First-principles data

With RPBE, we obtain for a tetragonal ThNi2Si2(103) slab (#139) a DFT-RPBE adsorption energy E_ads of H of -0.30 eV, a DFT-RPBE adsorption energy E_ads of S of -2.18 eV and a difference in energy of adsorption (H minus S) at the GGA-RPBE level of 1.88 eV.

Calculations on monoclinic PtSe4 (#14) with r2SCAN+rVV10 yield a D_calc of 7.44 g/cc, an energy relative to competing phases of 64 meV per atom, a cohesive energy (E_coh) of 3.56 eV per atom and a DOS at EF of 0.21 per eV per atom.

With an optimally tuned hybrid with spin-orbit coupling, we obtain for LaCuTeS (P21/c) a theoretical band gap Eg of 0.99 eV.

With HSE06 hybrid DFT, we obtain for BaCd15O16 (Im-3m) an enthalpy of formation of -1.10 eV per atom.